Calculated properties

crystal & space group & case & theory & H–Hf bond length at the defect [angstrom] \\
\hline
α-Al2O3 & R-3c & Hf on Al's site next to interstitial H, charge 0, C3 symmetry & PBEsol at r2SCAN's lattice & 1.736 \\